According to r2SCAN, the Σ83 (735)[11-2] symmetric tilt grain boundary in CsCl-type IrAl (remark: not checked against measurements) has an ideal work of separation of 3.31 J/m².